Simulation summary

Within r2SCAN with semicore states, an O atom (bonded to 1 In and 2 Ga at 1.82 to 2.14 Å) in InGaZnO4 in a low-density amorphous state at 5.24 g/cm³ (quenched sample no. 1, free of defects) (remark: such values missed their lab check; a learned potential made the glass) is found to have a ¹⁷O QCC (C_Q) of 5.13 MHz.